Computed values

## tetragonal MoSi2 (molybdenum disilicide) (I4/mmm), stacking fault on the (110) plane, displacement vector 1/4[1-11], under 2% biaxial tension in the fault plane
r2SCAN results
remark: rough
expansion normal to the fault plane: -0.11 Å

## single Ru atom on suspended 1H-MoS2 monolayer with a nearest opposite-face pair of S vacancies at 4% biaxial tension, at the minimum-energy position
r²SCAN+rVV10 results
out-of-plane distance from the centre plane of the sheet: 0.71 Å
Bader charge on the Ru atom: -0.42 e
Hirshfeld atomic spin moment, Ru: 0.00 μ_B
net spin moment: 0 μ_B
nearest-neighbour Ru–Mo distance: 2.34 Å

## reaction Al(acac)(CH3)2* → Al(acac)(CH3)* + CH3* on Al/Ir-terminated IrAl(110), acac: acetylacetonate
optB88-vdW//rev-vdW-DF2 results
remark: the same calculation in rev-vdW-DF2 missed its lab check; a bond is so stretched that an adsorbate may be little more than its pieces
energy barrier for the surface reaction from the adsorbed initial state: 0.29 eV

## monoclinic (P21/c) ZrO2 with La on 6.25% of the cation sites and compensating vacancies on 1.56% of the O sites, with the dopants filling adjacent cation planes in turn, normal to the polar phase's b axis, stress-free, Zr30La2O63 cell
PBEsol results
remark: not checked against measurements
theoretical band gap (counting any defect levels): 3.47 eV